First-principles data

α′-digallium trisulfide (Cc); LDA; electron effective mass m* 0.21 m_e
ordered Ge1.5Si1.5N4 (P-6), +1.5% biaxial strain in the (0001) plane; PBEsol; electron effective mass m* 0.36 m_e
YScBi2O6 (R3); PBEsol; electron effective mass m* 1.21 m_e
ordered In0.5Ga0.5P0.625As0.375 (Cm), +1.6% uniaxial strain along [010], other dimensions held; PBE+D3(BJ); electron effective mass m* 0.04 m_e
tetragonal barium metatitanate (P4mm); PBE (remark: doubtful); electron effective mass m* 0.65 m_e; vs measured: electron mass = 6.5 m_e (n-type)
stannic selenide, 2D sheet; PBEsol; electron effective mass m* 0.31 m_e
Al2SnO5 (Pnma); PBEsol; electron effective mass m* 0.35 m_e
trilithium tantalate (Pmn2_1); r2SCAN; electron effective mass m* 0.70 m_e
InBiSb4Se6Te3, 2D sheet; PBEsol (remark: doubtful); electron effective mass m* 0.26 m_e
Hf2ZrS6 (C2/m), -1% biaxial strain in the (001) plane; LDA (remark: doubtful); electron effective mass m* 0.48 m_e
Pb2ZrTiO6 (P4mm), +2.4% biaxial strain in the (001) plane; PBEsol (remark: doubtful); electron effective mass m* 0.86 m_e
ZrSiC2 (P3m1); PBE (remark: doubtful); electron effective mass m* 0.50 m_e
In6PAs5 (P3m1); r2SCAN (remark: doubtful: the gap is so narrow that the bands may be inverted); electron effective mass m* 0.02 m_e
GeSn2N4 (P2_1/m); PBE; electron effective mass m* 0.11 m_e
MgSn3O4 (Cm); PBE+D3; electron effective mass m* 0.39 m_e
ordered Ga0.75Al0.25N (Amm2); revTPSS; electron effective mass m* 0.18 m_e
gahnite (zinc aluminate), -1.2% biaxial strain in the (001) plane; PBEsol; electron effective mass m* 0.35 m_e
La2WO6 (I-42m); PBEsol (remark: doubtful); electron effective mass m* 3.57 m_e
Te2V2O9 (Fdd2), -1.5% biaxial strain in the (001) plane; r2SCAN; electron effective mass m* 6.57 m_e
ordered InSb0.25As0.5P0.25 (P-42m); mBJ; electron effective mass m* 0.05 m_e
ordered Ga0.5Al0.5N (P3m1), -0.75% uniaxial strain along [0001]; PBE; electron effective mass m* 0.24 m_e
YGa5Al2O12 (R3); vdW-DF; electron effective mass m* 0.31 m_e
TiSi3O8 (C2/m); vdW-DF-C09 (remark: doubtful); electron effective mass m* 2.29 m_e
cristobalite-type aluminium orthophosphate (I-4); r2SCAN; electron effective mass m* 0.56 m_e
Li2CuF4 (P21/c); r2SCAN+D3(BJ) (remark: doubtful); electron effective mass m* 6.40 m_e
silicon(IV) oxide (P6_222), +2.4% biaxial strain in the (0001) plane, other dimensions held; PBE (remark: doubtful: the differences between the cells may be largely numerical noise or rounding); electron effective mass m* 0.51 m_e; vs measured: SiO2 (amorphous): electron mass = 0.5 m_e (film, tunnelling effective mass, thermally grown thin oxide, Fowler-Nordheim tunnelling)
ordered ZnSn0.5Si0.5O3 (R3), +2.4% biaxial strain in the (0001) plane; r2SCAN; electron effective mass m* 0.27 m_e
zinc-blende aluminum monophosphide, +1.6% biaxial strain in the (111) plane, other dimensions held; GLLB-SC; electron effective mass m* 0.35 m_e
ordered Sn0.5Si0.5O2 (C222_1); WC; electron effective mass m* 0.60 m_e
arsenopyrite (iron arsenide sulfide), -2% biaxial strain in the (100) plane; PBEsol; electron effective mass m* 2.34 m_e
yttrium orthoniobate (I-4m2); revTPSS (remark: doubtful); electron effective mass m* 0.45 m_e
ordered In0.75Ga0.25Se0.5S0.5 (R3m), +3% biaxial strain in the (0001) plane; PBE+D3(BJ); electron effective mass m* 0.25 m_e